Calculated properties

thortveitite-type Co<sub>2</sub>P<sub>2</sub>O<sub>7</sub> by LDA+U → magnetization M 0.5 μ_B/atom
MgZn<sub>3</sub>SSe<sub>3</sub> [Cm], Sb substituting for Mg (SbMg), 1 out of 4 by HSE06 (remark: doubtful) → total magnetization of the cell 0.500 μ_B, largest local magnetic moment (spin contribution) 0.180 μ_B
Mg<sub>4</sub>Pt<sub>3</sub> [R-3m] by GGA-PBEsol → heat of formation -0.7 eV/atom
Ta4MoCr [P4/mmm], (110) surface, 4.5 Å film by HSE03 (remark: doubtful) → density of states within about 0.2 eV of the Fermi energy 0.819 states/eV per atom
CsLiPbSe2, (001) film, about 10 Å thick (on the ordered crystal's own axes), with K for the outermost Cs by LDA (VWN) → theoretical energy gap 1.4 eV
BeCu2Br4 [I-42m] by GGA-PBEsol → cell volume per atom 23 Å³ per atom
GaAlS<sub>3</sub>, neutral missing S atom (VS) (next to 2 Al and 1 Ga) in a sheet, calculated in a cell of 20 atoms by mTASK (remark: doubtful) → VBM depth below vacuum 6.3 eV
Ti6BSb2 [P-62m] by r²SCAN → cell volume per atom 17 Å³ per atom
Y<sub>3</sub>NiAlS<sub>7</sub> [P6<sub>3</sub>], P substituting for S (PS) (site 3 of 3), 1 out of 14 by r2SCAN0 (remark: doubtful) → theoretical largest eigenvalue gap in the neighborhood of the Fermi level 2.306 eV
YFePdSi<sub>2</sub> [I-4m2], neutral missing Fe atom (VFe), 25-atom supercell, elemental reference states by r²SCAN → E<sub>form</sub> 0.6 eV
HgZnSe2 [Pmn21] by mTASK → electron effective mass m* 0.10 m_0
Ti<sub>2</sub>Ag [I4/mmm], Hf substituting for Ag (HfAg), 1 out of 9 by HSE06 → density of states within about 0.4 eV of the Fermi energy 0.524 states/eV per atom
Ba<sub>2</sub>CaPbSe<sub>4</sub> [P2/m] by GGA-PBEsol (remark: doubtful) → electron effective mass m* 0.44 m_0
Sr<sub>2</sub>MnPt<sub>3</sub>Si<sub>4</sub> [P-4m2] by HSE06 (remark: doubtful) → shear modulus (VRH average) 47.30 GPa, Young's modulus E in the Hill approximation 124.1 GPa, elastic tensor component C<sub>11</sub> 176.1 GPa, elastic tensor component C<sub>12</sub> 54.64 GPa, elastic tensor component C<sub>13</sub> 91.80 GPa, elastic tensor component C<sub>33</sub> 164.4 GPa
TaVO<sub>5</sub> [P-1] by r²SCAN → heat of formation -2.8 eV/atom
K<sub>3</sub>Ag<sub>5</sub>F<sub>8</sub> [Amm2] by r²SCAN (remark: doubtful) → m<sub>h</sub>* (harmonic average over directions) 2.553 m_0
MoCrAsP<sub>3</sub> [Cm] by PBEsol+DMFT → largest long-lived d-shell local moment in the paramagnetic state 0.283 μ_B, maximum instantaneous local moment of a d shell 1.918 μ_B, quasiparticle mass renormalisation 1.198
K<sub>2</sub>CoF<sub>2</sub>Br<sub>2</sub> [C2/m] by MS-PBEl → largest local magnetic moment (spin contribution) 2.668 μ_B
PtAu<sub>3</sub> [Pmmm], (110) facet, 7.0 Å thick film by r²SCAN (remark: doubtful) → density of states within about 0.2 eV of the Fermi energy 0.392 states/eV per atom
Ga<sub>3</sub>AlAsSb<sub>3</sub> [P1], Ge substituting for Sb (GeSb) (site 2 of 3), 1 out of 12 by r2SCAN+rVV10+SOC (remark: doubtful: it includes the strain energy of another functional's geometry) → substitutional energy 0.7 eV
FeCo2PtNi4 [P4mm] by optPBE-vdW → density of states within about 0.4 eV of the Fermi energy 1.110 states/eV per atom, near-E<sub>F</sub> spin polarization -50.41 %, largest local magnetic moment (spin contribution) 2.737 μ_B
Sr<sub>4</sub>SbTe<sub>3</sub> [Pm-3m], Sn substituting for Sb (SnSb), 1 out of 4 by GGA-PBEsol → density of states within about 0.4 eV of the Fermi energy 0.469 states/eV per atom
Si<sub>2</sub>CSn [Fmm2], (100) facet, 9.2 Å thick film by HISS → theoretical energy gap 1.4 eV
Y2Al [Pnma], (001) surface, 18.7 Å film by r²SCAN → density of states within about 0.2 eV of the Fermi energy 0.919 states/eV per atom